DFT results

gas-phase dissociation SiF3(NEt2)⁺ → SiF3⁺ + NEt2 by ωB97M-V//ωB97X-D3(BJ) (remark: not checked against measurements) → dissociation energy at 0 K 4.89 eV
gas-phase dissociation AlMe2(SH)⁻ → AlMe(SH) + CH3⁻ by ωB97M-V//ωB97X-D3(BJ) (remark: not checked against measurements) → dissociation energy at 0 K 3.62 eV
gas-phase dissociation Nb(NEt2)3⁻ → Nb(NEt2)2 + NEt2⁻ by ωB97M-V//ωB97X-D3(BJ) (remark: not checked against measurements) → dissociation energy at 0 K 2.96 eV
gas-phase dissociation AlMe2(vinyl)⁺ → AlMe(vinyl) + CH3⁺ by ωB97M-V//ωB97X-D3(BJ) (remark: not checked against measurements) → dissociation energy at 0 K 4.57 eV